First-principles data

HSE06-D3(BJ) gives the band of the bend of OH bonded to Si (mixed with the Si-O stretch of OH bonded to Si; motion of the slab's own bonds; 3 modes per cell) at the reacting site after the step O-H* + HfI4 → O-HfI3* + HI on SiO2(101) (α-cristobalite, 4.9 single silanols/nm²) (1.6 nm² cell) (remark: such values missed their lab check in r2SCAN+rVV10; the product may have lower forms; less sure, as it couples to atoms that were held) an intensity-weighted average harmonic wavenumber of 876 cm^-1.

PBEsol predicts that the band of the bend of OH bonded to Al and Hf (one mode per cell) at the reacting site after the step O-H* + HfCl4 → O-HfCl3* + HCl on amorphous Al2O3 surface with 7.2 OH groups per nm² (1.1 nm² cell) (remark: such values missed their lab check in r2SCAN+rVV10; one small patch, and a learned potential made the glass; other bonds also changed, which the equation doesn't show; the product may have lower forms) has a harmonic wavenumber of 826 cm^-1.

r2SCAN predicts that N on P's site next to P on In's site in zinc-blende InP (space group F-43m) (charge 0, C3v symmetry, local vibrational mode: the 6th highest of 7 found about its light atoms, in a phonon gap) (remark: its lab check passed, but had no case like this; further local modes may be missing) has a harmonic wavenumber of 219 cm^-1 and a harmonic wavenumber after ¹⁴N → ¹⁵N isotopic substitution at the defect N atom of 217 cm^-1.

PBEsol at r2SCAN's lattice gives the (N_O–C_O) defect complex in hafnium oxide (space group Pca2_1, orthorhombic) (charge -1, at a 4-fold site of O, C1 symmetry, local vibrational mode: the only one, mainly a stretch of Hf-C) (remark: its lab check passed, but had no case like this; may lie within the host's longitudinal optical band) a harmonic wavenumber of 784 cm^-1.

PBEsol gives the band of the rock of CH3 bonded to N (mixed with the antisymmetric N-C stretch of CH3 bonded to N; the 3rd highest in wavenumber of 3 such; one mode per cell) at the reacting site after the step SiMe3(NMe2) → SiMe3* + NMe2* on adsorbate-free β-Si3N4(0001) surface (1.5 nm² cell) (remark: such values missed their lab check in r2SCAN+rVV10; the product may have lower forms) a harmonic wavenumber of 1042 cm^-1.

r2SCAN+rVV10 predicts that the band of the Mo-F stretch of F bonded to Mo and W (one mode per cell) at the reacting site before the step WF4* → WF3* + F* (earlier: WF6 dissociates at its bond to F, then the fragment gives F to the face) on bare (110)-oriented Mo (1.1 nm² cell) (remark: such values missed their lab check in r2SCAN+rVV10) has a harmonic wavenumber of 357 cm^-1.

r2SCAN+rVV10 predicts that the band of the wag of H bonded to two B (mixed with the bend of BH bonded to B and Si; wag of BH2 bonded to B; the higher in wavenumber of 2 such; one mode per cell) at the reacting site after the step Si-H* + B2H6 → Si-B2H5* + H2 on Si(100)-(2×1) with the dangling bond of each dimer atom saturated by H (1.2 nm² cell) (remark: the product may have lower forms) has a harmonic wavenumber of 959 cm^-1 and an ω_harm (D in place of H) of 685 cm^-1.

PBEsol gives the band of the O-H stretch of weakly hydrogen-bonded OH bonded to three La (the lower in wavenumber of 2 such; one mode per cell) on hydroxylated hexagonal La2O3(0001), with 10.0 OH per nm² (1.2 nm² cell) (remark: such values missed their lab check in r2SCAN+rVV10; one of several forms of this termination) a harmonic wavenumber of 3501 cm^-1.

PBEsol gives the band of the C-H stretch of CH bonded to two C and Ru (5 modes per cell) at the reacting site after the step RuCp2 → Ru(C5H5)* + C5H5* on bare (111)-oriented Ir (1.0 nm² cell) (remark: such values missed their lab check in r2SCAN+rVV10; the product may have lower forms) an intensity-weighted average harmonic wavenumber of 3159 cm^-1.

RPBE at r2SCAN's lattice gives the carbon self-interstitial complexed with a vanadium dopant on a silicon site in 4H-silicon carbide (space group P6_3mc, hexagonal) (4H polytype, charge 0, Cs symmetry, local vibrational mode: the highest of 3, mainly a stretch of C-C) a harmonic wavenumber of 1480 cm^-1.

r2SCAN predicts that the (N_O–Al_Y) defect complex in cubic yttrium oxide (space group Ia-3, cubic) (charge +3, C1 symmetry, local vibrational mode: the highest of 6) (remark: its lab check passed, but had no case like this) has a harmonic wavenumber of 900 cm^-1 and a harmonic wavenumber after ¹⁴N → ¹⁵N isotopic substitution at the defect N atom of 881 cm^-1.

PBEsol at r2SCAN's lattice gives the (Sr_Hf–N_O) defect complex in HZO (space group Pc, monoclinic) (polar orthorhombic phase, Hf and Zr in alternate (001) planes, charge +2, at a 3-fold site of O, C1 symmetry, local vibrational mode: the 2nd highest of 2, an asymmetric O-N-O stretch) (remark: its lab check passed, but had no case like this) a harmonic wavenumber of 998 cm^-1.

PBEsol predicts that the band of the bend of OH bonded to three Mg (mixed with the bend of OH bonded to Hf and three Mg; the 4th highest in wavenumber of 4 such; 6 modes per cell) at the reacting site after the step O-H* + Hf(NMe2)4 → O-Hf(NMe2)3* + HNMe2 on hydroxylated MgO(111), with 13.1 bridging OH per nm² (0.9 nm² cell) (remark: such values missed their lab check in r2SCAN+rVV10; the product may have lower forms; less sure, as it couples to atoms that were held) has an intensity-weighted average harmonic wavenumber of 594 cm^-1.

PBEsol predicts that the band of the bend of SH bonded to Ge (the lower in wavenumber of 2 such; one mode per cell) at the reacting site before the step S-H* + HfCl4 → S-HfCl3* + HCl on Ge(100)-(2×1) with 0.5 ML SH and 0.5 ML H (one of each on every dimer, SH all on one side of the row) (1.3 nm² cell) has a harmonic wavenumber of 664 cm^-1.

PBEsol at r2SCAN's lattice predicts that the (H_i–V_Sb) defect complex in gallium antimonide (charge 0, Cs symmetry, local vibrational mode: the 3rd highest of 3, a bend or wag of H across its bond to Ga) has a harmonic mode frequency ω (64-site supercell, Brillouin zone sampled at one point) of 414 cm^-1.

r2SCAN predicts that the (H_i–C_As) defect complex in CuAu-type GaInAs2 (In and Ga in alternate (001) planes (the real alloy is mostly random), charge 0, Cs symmetry, local vibrational mode: the 3rd highest of 6, a bend or wag of H across its bond to C) (remark: the structure may be metastable in r2SCAN) has a harmonic wavenumber of 740 cm^-1, a harmonic mode frequency ω (64-site supercell, Brillouin zone sampled at one point) of 754 cm^-1 and a harmonic frequency with ¹³C substituted for ¹²C at the defect C atom of 736 cm^-1.

RPBE at r2SCAN's lattice predicts that P on N's site next to P on N's site in wurtzite GaN (space group P63mc) (charge +2, Cs symmetry, local vibrational mode: the 2nd highest of 4, in a phonon gap) (remark: its lab check passed, but had no case like this) has a harmonic wavenumber of 442 cm^-1.

PBEsol at r2SCAN's lattice gives the (Te_P–N_P) defect complex in gallium phosphide (charge +1, Cs symmetry, local vibrational mode: the 2nd highest of 3) a harmonic mode frequency ω (64-site supercell, Brillouin zone sampled at one point) of 471 cm^-1.

r2SCAN+rVV10 gives the band of the rock of CH3 bonded to N (the higher in wavenumber of 2 such; 4 modes per cell) at the reacting site after the step Hf(NMe2)4 → Hf(NMe2)3* + NMe2* on bare AlN(10-10) (0.9 nm² cell) (remark: the product may have lower forms) an intensity-weighted average harmonic wavenumber of 1261 cm^-1 and an ω_harm (D in place of H) of 1158 cm^-1.

r2SCAN gives interstitial N in C (space group Fd-3m) (charge 0, C2v symmetry, local vibrational mode: the 2nd highest of 2) a harmonic wavenumber of 1467 cm^-1 and a harmonic wavenumber after ¹⁴N → ¹⁵N isotopic substitution at the defect N atom of 1442 cm^-1.

r2SCAN+rVV10 gives the band of the bend of CH bonded to two C and Ru (mixed with the bend of CH bonded to two C; skeletal bend at CH bonded to two C and Ru; the 5th highest in wavenumber of 6 such; 2 modes per cell) at the reacting site before the step C5H5* + H* → CpH (earlier: CpH dissociates at a bond to H) on bare (0001)-oriented Ru (1.0 nm² cell) (remark: such values missed their lab check in r2SCAN+rVV10) an intensity-weighted average harmonic wavenumber of 783 cm^-1.

r2SCAN+rVV10 predicts that the band of the Zr-O stretch of O bonded to Hf and Zr (mixed with the antisymmetric Zr-O stretch of O bonded to Hf and three Zr; one mode per cell) at the reacting site after the step O-HfCl3* + H2O → O-HfCl2(OH)* + HCl (earlier: HfCl4 binds at O-H and loses Cl as HCl) on hydroxylated monoclinic ZrO2(-111) slab carrying 4.5 bridging OH groups per square nanometer (1.3 nm² cell) (remark: such values missed their lab check in r2SCAN+rVV10; the product may have lower forms; less sure, as it couples to atoms that were held) has a harmonic wavenumber of 605 cm^-1 and an ω_harm (D in place of H) of 605 cm^-1.

r2SCAN+rVV10 gives the band of the skeletal bend at Al bonded to four O (mixed with the Ga-O stretch of O bonded to Al, Ga and Zn; the higher in wavenumber of 2 such; one mode per cell) at the reacting site after the step O-AlMe(OiPr)* + H2O → O-Al(OH)(OiPr)* + CH4 (earlier: AlMe2(OiPr) monomer binds at O-H and loses Me as CH4) on amorphous InGaZnO4 surface with 6.9 OH groups per nm² (1.2 nm² cell) (remark: such values missed their lab check in r2SCAN+rVV10; one small patch, and a learned potential made the glass; the product may have lower forms; less sure, as it couples to atoms that were held) a harmonic wavenumber of 537 cm^-1 and an ω_harm (D in place of H) of 539 cm^-1.

PBEsol predicts that the (O_S–Nb_Mo) defect complex in 2H-molybdenum disulfide (space group P6_3/mmc, hexagonal) (2H polytype, at the measured lattice, charge -1, Cs symmetry, local vibrational mode: the 3rd highest of 4) (remark: may lie within the host's longitudinal optical band) has a harmonic wavenumber of 480 cm^-1.